Computed values

compound, symmetry, theory, formation energy per atom [eV per atom]
Cu3Pt3S8, R-3m, r2SCAN, -0.39